First-principles data

Task: estimate the r2SCAN result for aluminum nitride (AlN) (P63mc) (wurtzite phase, strained uniaxially along the (0001) normal, zero transverse strain).
Answer: distance between the Al-N neighbours that the load stretches most (at 0% tensile strain) 1.899 Å, distance between the Al-N neighbours that the load stretches most (at 1.2% tensile strain) 1.911 Å, distance between the Al-N neighbours that the load stretches most (at 3% tensile strain) 1.932 Å, distance between the Al-N neighbours that the load stretches most (at 6% tensile strain) 1.974 Å, distance between the Al-N neighbours that the load stretches most (at 9% tensile strain) 2.026 Å and distance between the Al-N neighbours that the load stretches most (at 12% tensile strain) 2.095 Å

Task: estimate the r2SCAN+rVV10 result for Sc-doped rutile TiO2 with 2 Sc replacing Ti and 1 O vacancy per 8 formula units ((110) layer lattice-matched by strain to MoO2, lowest in energy of the arrangements tried, Cm space group, parent rutile cell axes with a ≤ b) (remark: not checked against measurements; for one orientation of the dopants).
Answer: lattice constant a 4.983 Å, lattice constant b 4.994 Å, lattice constant c 2.782 Å, volume per formula unit 34.40 Å³ and largest deviation of a cell angle from 90° 6.5 degrees

Q: What does RPBE//r2SCAN+rVV10 give for the etch step (*Si)2(*SiH)Si(OH) + HF(g) + HF(g) → (*Si)(*SiH)SiF(OH) + *SiH + HF(g) (HF breaking the Si-Si back bond, with a second HF as the proton's relay) on Si(100)-(2×1), with one OH and one H on each dimer, and every OH on the same side of the row (1.18 nm² cell) (remark: not checked against measurements)?
A: The co-adsorption energy of both molecules before reaction (negative if bound) is -0.76 eV, the reaction energy (from the separated reactants to the separated products) is -0.38 eV, the reaction energy (from the separated reactants to the adsorbed products, before desorption) is -0.36 eV and the desorption energy of the gaseous product is -0.01 eV.

Q: What does RPBE give for a regular Si-Si bond near the interface of SiO2 on Si0.5Ge0.5(001) strained to Si (1.6 Å into the Si0.5Ge0.5 from interface 1, total charge 0, reaction: Si-Si + H2 → Si-H + H-Si) (remark: one path at one site in one model; not checked against measurements)?
A: The energy of the transition state relative to the neutral site alone and H2 in the gas is 2.53 eV and the energy of the final state relative to the neutral site alone and H2 in the gas is 1.19 eV.